DFT results

orthorhombic Ag2GeS3 (space group #36), Sn substitutional on Ge (Sn_Ge), 1 in 6
functional: r2SCAN+D3(BJ)+SOC
remark: doubtful: it includes the strain energy of another functional's geometry
energy of substitution: 0.0 eV

tetragonal Mg2Sc3Ag (space group #123), neutral H interstitial (H_i), 24-atom cell
functional: r2SCAN
greatest distance moved by any host atom: 0.125 Å

tetragonal Al2S2Te (space group #109)
functional: PET-OMAD-S+D3(BJ) (machine-learned potential)
V/N: 23 A^3/atom

211 MAX phase Nb2AlC, Ge substitutional on Nb (Ge_Nb), 1 in 16
functional: PBEsol
energy of substitution: 4.1 eV

(010)-oriented orthorhombic TiMoAl2 surface (space group #44), 12.6 Å film
functional: vdW-DF3-opt2
near-Fermi-level density of states (DOS, window half-width ≈ 0.2 eV): 0.695 states/eV per atom

tetragonal Sr2Pd3AuGa4 (space group #115), In substitutional on Ga (In_Ga) (site 1 of 3), 1 in 16
functional: PBEsol
near-Fermi-level density of states (DOS, window half-width ≈ 0.4 eV): 0.503 states/eV per atom

Ca3Zn2Ge4 (space group C2/m)
functional: HISS
near-Fermi-level density of states (DOS, window half-width ≈ 0.2 eV): 0.136 states/eV per atom

trigonal InSiTe3 (space group #162), Sn substitutional on Si (Sn_Si), 1 in 6
functional: rVV10
theoretical E_gap (HOMO-LUMO): 0.095 eV

RuNi2Cu (space group Cm), Pt substituting for Cu, 1 in 9
functional: GAM
near-Fermi-level density of states (DOS, window half-width ≈ 0.4 eV): 1.328 states/eV per atom
spin polarization near E_F: -32.73 %
maximum local spin moment: 0.720 μB

Mg2SeTe (space group R3m), (11-20) surface, 15.3 Å film
functional: HSE06
average nearest-neighbor distance: 2.602 Å
height difference between the highest and lowest nuclei in the film: 13.92 Å
shortest nearest-neighbor distance: 2.490 Å

Co2Pt2NiAl (space group P4mm), (110) surface, 3.8 Å film
functional: EAM (force field)
γ_surf: 2.2 J/m^2

monoclinic HfGe3O8 (space group #12), In substitutional on Ge (In_Ge) (site 2 of 2), 1 in 9
functional: r2SCAN+D3(BJ)
energy of substitution: 2.3 eV